Simulation summary

formula  case  method  remark  result
freestanding (110)-oriented monoclinic HfO2 (P21/c) thin film with a thickness of 4 cation layers  pristine surface  r2SCAN+rVV10  not checked against measurements  surface energy per unit area (mean of both faces) 1.82 J/m2; energy measured from that of the bulk P21/c monoclinic structure 1077.0 meV per cation; abs(E_vac(top face) − E_vac(bottom face)) 0.00 eV
freestanding Hf0.5Zr0.5O2 membrane with (111) faces and 6 cation layers, derived from the polar oIII polymorph (Pca2_1)  adsorbed OH⁻/H⁺ pairs at 1 per 45 Å² (anion on the positive face, cation on the negative), alternately stacked Hf and Zr planes, polar direction parallel to c  PBEsol on r2SCAN+rVV10 geometries  not checked against measurements  surface energy per unit area (mean of both faces, relative to the crystal and free H2O at 0 K) 0.97 J/m2; relative energy (references: bulk monoclinic P21/c and free H2O, 0 K) 283.3 meV per cation; bulk energy difference ΔE, parent phase minus monoclinic (P21/c) phase 55.2 meV per cation; ΔE_rxn per pair of charges added to the faces (clean-slab reference, H2O consumed, exothermic if negative) -2.344 eV